DFT results

DD-PBE0 on HSE06 geometries predicts that a Cr interstitial defect (Cr_i) in diamond cubic Si (charge +1, spin 5/2, about Td symmetry) has an integrated spin density summed over all Cr sites of 3.68 electrons and an integrated spin density summed over all Si sites of 1.32 electrons.
r²SCAN on HSE06 geometries gives Cr on Ga's site in beta-Ga2O3 (C2/m) (charge 0, spin 3/2, on the Ga site with 6 O at a mean 2.00 Å, about Cs symmetry) an integrated spin density summed over all Cr sites of 2.81 electrons, an integrated spin density summed over all Ga sites of 0.04 electrons and an integrated spin density summed over all O sites of 0.14 electrons.